Crystal & Symmetry & Theory & Excess of the least direct gap over the band gap by DD-r2SCANH [eV] \\
\hline
LaCuTe2 & Pnma & DD-r2SCANH with spin-orbit coupling & 0.00 \\
Ga$_2$SrO$_4$ & P2$_1$ & DD-r2SCANH with spin-orbit coupling & 0.00 \\
Hf2GeSiO8 & I-4m2 & DD-r2SCANH with spin-orbit coupling & 0.00 \\
Al$_3$BN$_4$ & I$\bar{4}$2m & DD-r2SCANH & 0.00 \\
IrPS & P2$_1$3 & DD-r2SCANH with spin-orbit coupling & 0.53 \\
ZrTe$_2$O$_6$ & P2$_1$ & DD-r2SCANH with spin-orbit coupling & 0.02 \\
WSc$_2$O$_6$ & P2/c & DD-r2SCANH with spin-orbit coupling & 0.03 \\
HfCu$_2$K$_2$Te$_4$ & P4$_2$/mcm & DD-r2SCANH with spin-orbit coupling & 0.11 \\
BiSc$_3$B$_4$O$_{12}$ & R3 & DD-r2SCANH with spin-orbit coupling & 0.02 \\
CdGeN$_2$ & I$\bar{4}$2d & DD-r2SCANH with spin-orbit coupling & 0.00 \\
SnZn$_2$GeAs$_4$ & I$\bar{4}$ & DD-r2SCANH with spin-orbit coupling & 0.00 \\
chalcopyrite CuBSe$_2$ & I$\bar{4}$2d & DD-r2SCANH with spin-orbit coupling & 0.00 \\
SnZr$_2$O$_6$ & P4$_2$/mnm & DD-r2SCANH with spin-orbit coupling & 0.00 \\
Sn$_3$Sc$_4$O$_{12}$ & P$\bar{1}$ & DD-r2SCANH with spin-orbit coupling & 0.12 \\
K$_2$NaY$_2$As$_3$O$_{12}$ & I4$_1$/acd & DD-r2SCANH with spin-orbit coupling & 0.00 \\
MgZn3O4 & P63mc & DD-r2SCANH with spin-orbit coupling & 0.00 \\
InAlB$_2$O$_6$ & C2 & DD-r2SCANH with spin-orbit coupling & 0.12 \\
AlPS$_4$ & P2$_1$/c & DD-r2SCANH & 0.07 \\
SnCa$_4$S$_5$ & C2/m & DD-r2SCANH with spin-orbit coupling & 0.21 \\
Al$_6$CaSrLi$_2$N$_8$ & P4$_2$/m & DD-r2SCANH with spin-orbit coupling & 0.28 \\
delafossite AgAlO2 & R-3m & DD-r2SCANH with spin-orbit coupling & 1.40 \\
Zn$_9$B$_2$N$_8$ & P2$_1$3 & DD-r2SCANH with spin-orbit coupling & 0.00 \\
LuBaHO$_2$ & P2$_1$2$_1$2$_1$ & DD-r2SCANH with spin-orbit coupling & 0.00 \\
InKH$_4$ & Pnma & DD-r2SCANH with spin-orbit coupling & 0.21 \\
MgSrTe$_2$ & P$\bar{3}$m1 & DD-r2SCANH with spin-orbit coupling & 1.00 \\
ZnSeO$_3$ & Pnma & DD-r2SCANH with spin-orbit coupling & 0.23 \\
Al$_6$Sc$_4$CaO$_{16}$ & C2/m & DD-r2SCANH & 0.05 \\
In$_2$Sc$_3$Cu$_5$O$_{10}$ & C222$_1$ & DD-r2SCANH with spin-orbit coupling & 0.06 \\
TaTi$_2$O$_2$N$_3$ & Cmcm & DD-r2SCANH with spin-orbit coupling & 0.07 \\
gamma-P3N5 & Imm2 & DD-r2SCANH & 0.68 \\
CF$_2$ & Pnma & DD-r2SCANH & 0.01 \\
gurimite (V$_2$Ba$_3$O$_8$) & - & DD-r2SCANH with spin-orbit coupling & 0.18 \\